DFT results

DFT-r2SCAN predicts that an In atom (with a share of the trapped electrons; neighbours O at 2.13, 2.29 and 2.50 Å; nearest metal Zn at 3.02 Å; 3.78 Å from the defect) at interstitial H (charge -1; as a hydroxyl; nearest metals Zn at 2.5 Å, In at 2.7 Å, In at 2.9 Å, Zn at 3.0 Å and In at 3.4 Å) in amorphous InGaZnO4 of low density (5.24 g/cm³) (remark: such values missed their lab check, which had only other elements; a learned potential made the glass; the structure isn't a minimum in HSE06; it may ionize in a larger cell; metals trap two of the electrons, and in HSE06 such forms are almost never as stable as charge +1) has a quadrupole coupling C_Q of ¹¹⁵In of -365 MHz and a field-gradient asymmetry η of 0.55.